## PbCdSn₂Te₄ (P2/m), -2.4% uniaxial strain along [001]
PBEsol results
energy relative to the unstrained cell: 2.447 meV/atom
uniaxial stress, positive in tension: -1.040 GPa

## Lu₃FeSb (P4/mmm), on the lattice of La3FeSb
PBEsol+DMFT results
calculated band gap: 0.0 eV

## ScRhPd₂ (P4/mmm)
PBEsol+DMFT results
calculated band gap: 0.0 eV

## RbBTiO4 (F-43m)
r2SCAN results
lowest optical phonon at the zone centre (negative if imaginary): 71.17 cm⁻¹
mean lattice thermal conductivity at 300 K: 3.784 W/(m K)
mean lattice thermal conductivity at 300 K with a single isotope of each element: 3.800 W/(m K)

## Co₂NiGe₂ (R3m)
optPBE-vdW results
density of states within about 0.2 eV of the Fermi level: 0.522 states/eV per atom

## YbNi₂Si₂ (I4/mmm)
LDA results
density of states within about 0.2 eV of the Fermi level: 0.577 states/eV per atom

## Ni₂CoGa (F-43m)
PBEsol results
formation energy: -0.2 eV per atom

## SrNiGaGe₂ (I4mm), on the lattice of SrNiSnGe2
r2SCAN results
resistivity times mean free path, ρλ (along c): 17.41 10⁻¹⁶ Ω m²

## KInSe2 (P-3m1)
PET-OMAD-S (machine-learned potential) results
shear modulus (Hill average): 19.79 GPa
Young's modulus (Hill average): 50.61 GPa
elastic constant C11: 69.98 GPa
elastic constant C12: 29.49 GPa
elastic constant C13: 18.38 GPa
elastic constant C33: 70.71 GPa

## Zn₂GaNO₂ (Cmc2₁)
PBEsol results
remark: without LO-TO splitting
highest zone-center phonon frequency: 702 cm⁻¹

## BaAs (P-62m)
PBEsol results
remark: doubtful: the gap is so narrow that the bands may be inverted
hole mass (harmonic mean over directions): 0.652 m_e

## RhCuAl6 (P4/mmm)
MACE-MPA-0 (machine-learned potential) results
remark: without LO-TO splitting
highest zone-center phonon frequency: 332 cm⁻¹